Simulation summary

According to r²SCAN, intermetallic V4Ru4Pt5 (space group #87) has a μ0M of 0.18 T and a spin polarization at the Fermi level of 10 %.
According to r2SCAN+rVV10, AgSn3Se4 (silver tin selenide) (space group #139) has a real dielectric function ε1(633 nm) of 14 and an imaginary part of the dielectric function at 633 nm of 25.
According to r2SCAN+rVV10, Cl1 F1 H2 Si1 (space group #36) has an electron effective mass mn* (density of states) of 1.1 m_e, an effective density of states for electrons at room temperature of 2.7e+19 cm⁻³, an E_CB2 − E_CB1 of 0.00 eV, a hole effective mass mh* of 1.9 m_e, a density of states effective mass of holes of 2.5 m_e and an effective density of states for holes at room temperature of 9.8e+19 cm⁻³.
At the r²SCAN level, ScPd4Cu (space group Cmmm) shows a main component Vzz of the EFG tensor at Sc of -0.37 ×10²¹ V/m², a η of the EFG at Sc of 0.98, a magnitude of the Sc quadrupole coupling constant of 1.98 MHz, a highest ν_NQR(Sc) of 0.381 MHz, a main component Vzz of the EFG tensor at Cu of -3.25 ×10²¹ V/m² and a η of the EFG at Cu of 0.11.
At the r²SCAN level, intermetallic CoRuRh2Ir4 (space group #10) shows a 5d-projected electron count per Ir site in the occupied bands of 7.8 and a barycentre of the filled part of the Ir 5d band referenced to the Fermi energy of -3.81 eV.
At the r²SCAN level, BaPtSi2 (barium platinum silicide) (space group #63) shows a mean net atomic charge of Ba from Bader analysis of 1.23 e, a mean net atomic charge of Pt from Bader analysis of -1.52 e and a mean net atomic charge of Si from Bader analysis of 0.14 e.
At the r2SCAN+rVV10 level, C7H11KO9S (space group #2) shows an elastic stiffness constant C24 of 2.9 GPa, an elastic stiffness constant C25 of -2.1 GPa, an elastic stiffness constant C26 of 0.4 GPa, an elastic stiffness constant C34 of 7.5 GPa, an elastic stiffness constant C35 of -0.1 GPa and an elastic stiffness constant C36 of -4.5 GPa.
According to r²SCAN, Ca3Pd4Bi2As2 (calcium palladium bismuth arsenide) (space group #164) has an ε2 at 3 eV excluding the intraband (Drude) term of 9.4 and an ε2 at 5 eV excluding the intraband (Drude) term of 7.5.
At the r²SCAN level, CoRuS4 (cobalt ruthenium sulfide) (space group #14) shows a DOS(EF) of 0.073 per eV per atom.
According to r2SCAN+U shifted to the HSE06 gap, Ba2 Ni1 O6 Te1 (space group #225) has an optical absorption edge at 10 μm⁻¹ (direct transitions only) of 4.52 eV, a 589 nm absorption coefficient due to k-conserving transitions of 0.00 per μm and a theoretical maximum power conversion efficiency of a 0.5 μm thick solar cell from direct absorption of 0.2 %.
According to r2SCAN+rVV10 shifted to the HSE06 gap, FePtSb6 (iron platinum antimonide) (space group #12) has a b-axis refractive index at 589 nm of 5.79, a nc(589 nm) of 6.07 and a refractive index at 589 nm normal to the bc plane of 6.14.
At the r²SCAN level, intermetallic Sc6Ir5Zn (space group #71) shows a main component Vzz of the EFG tensor at Zn of -1.54 ×10²¹ V/m², a η of the EFG at Zn of 0.10, a magnitude of the Zn quadrupole coupling constant of 4.55 MHz and a highest ν_NQR(Zn) of 1.36 MHz.
According to r²SCAN, CaRh2Al3 (space group Cmcm) has an elastic stiffness constant C44 of 64.1 GPa, an elastic stiffness constant C55 of 30.1 GPa and an elastic stiffness constant C66 of 30.7 GPa.
At the r²SCAN level, intermetallic SrCa2Rh (space group #62) shows a mean net atomic charge of Sr from Bader analysis of 1.04 e, a mean net atomic charge of Ca from Bader analysis of 1.03 e and a mean net atomic charge of Rh from Bader analysis of -3.09 e.
According to r²SCAN, Ca2VPt4Ge3 (space group P-4m2) has a net magnetic moment μ of 0.00 Bohr magnetons per atom.
According to r²SCAN, La5Ag2Sb (space group I4/mcm) has an average volume per atom of 31.1 Å3/atom.